Simulation summary

PBEsol on HSE06 geometries gives a pair made of Hf-site In and Hf-site Ta in monoclinic HfO2 (charge -1, spin 1/2, about C1 symmetry, nucleus: O with 1 Ta at 2.02 Å and 2 Hf at 2.07 to 2.12 Å, 2.02 Å from the atom with the most spin) an a_iso(¹⁷O) of 3.20 MHz, an electron–nuclear dipolar coupling constant T for ¹⁷O (A∥ = A_iso + 2T) of -2.54 MHz, an oxygen-17 quadrupole coupling constant (QCC) of -1.41 MHz and a Voronoi spin population of the atom of 0.028 electrons.
DFT-HSE06 predicts that Hf-site Pt in ordered Hf0.5Zr0.5O2 in Pc (polar orthorhombic phase, Hf and Zr in alternate (001) planes, charge +1, spin 1/2, about C1 symmetry, nucleus: O with 2 Hf at 2.01 to 2.18 Å and 1 Zr at 2.16 Å, 2.76 Å from the atom with the most spin) has an a_iso(¹⁷O) of -2.74 MHz, an electron–nuclear dipolar coupling constant T for ¹⁷O (A∥ = A_iso + 2T) of -2.92 MHz, an oxygen-17 quadrupole coupling constant (QCC) of 1.61 MHz, an EFG asymmetry parameter η of 0.46, a Voronoi spin population of the atom of 0.015 electrons and a site-projected net spin of p character (PAW sphere) of 0.014 electrons.
DD-PBE0 on HSE06 geometries predicts that a pair made of Zr-site Nb and F at an interstitial site in monoclinic ZrO2 in P21/c (charge -1, spin 1/2, about C1 symmetry, nucleus: O with 3 Zr at 2.16 to 2.26 Å and 1 Nb at 2.19 Å, 2.19 Å from the atom with the most spin) has an a_iso(¹⁷O) of 0.67 MHz, an electron–nuclear dipolar coupling constant T for ¹⁷O (A∥ = A_iso + 2T) of -3.67 MHz, an oxygen-17 quadrupole coupling constant (QCC) of -0.89 MHz and a Voronoi spin population of the atom of 0.035 electrons.
PBEsol on HSE06 geometries gives a pair made of O-site C and Al-site Mg in alpha-Al2O3 (charge 0, spin 1/2, about C1 symmetry, nucleus: O with 3 Al at 1.82 to 2.06 Å and 1 Mg at 2.05 Å, 2.54 Å from the atom with the most spin) an a_iso(¹⁷O) of -24.4 MHz, an electron–nuclear dipolar coupling constant T for ¹⁷O (A∥ = A_iso + 2T) of -10.4 MHz, an oxygen-17 quadrupole coupling constant (QCC) of 2.16 MHz and a Voronoi spin population of the atom of 0.066 electrons.